{"compound": "ordered YInSe0.5S1.5", "space_group": "P3m1", "method": "r2SCAN+SOC", "r2SCAN gap with the coupling [eV]": 1.04}
{"compound": "LaMgGe2", "space_group": "I41/amd", "method": "r2SCAN", "resistivity times mean free path along worst axis [×10⁻¹⁶ Ω m²]": 60.9}
{"compound": "V2Rh3Pd", "space_group": "Cmmm", "method": "r2SCAN", "absorption of a small sphere in water (400 to 700 nm) [μm²/μm³]": 7.3, "absorption of a small sphere in water (700 to 1350 nm) [μm²/μm³]": 2.3}
{"compound": "Fe4Ni15Ru", "space_group": "P4/mmm", "method": "r2SCAN", "plasma frequency [eV]": 5.31, "rms Fermi velocity [×10⁵ m/s]": 4.18, "resistivity times mean free path [×10⁻¹⁶ Ω m²]": 10.0, "lowest plasma frequency [eV]": 5.03, "highest plasma frequency [eV]": 5.44, "resistivity times mean free path along best axis [×10⁻¹⁶ Ω m²]": 9.35}
{"compound": "LiNpNSe", "space_group": "R-3m", "method": "r2SCAN", "hole mass (in the ab plane) [m_e]": 1.1}
{"compound": "RbMnSe2", "space_group": "I-4m2", "method": "r2SCAN+rVV10", "site moments (Mn) [μB]": 3.91, "site moments (Se) [μB]": -0.12}
{"compound": "quadruple perovskite BiCu3Mn4O12", "method": "r2SCAN+U", "elastic constant (C11) [GPa]": 344, "elastic constant (C12) [GPa]": 149, "elastic constant (C44) [GPa]": 107}
{"compound": "Ti2Si2AsSe", "space_group": "P4mm", "method": "r2SCAN", "theoretical band gap [eV]": 0.0}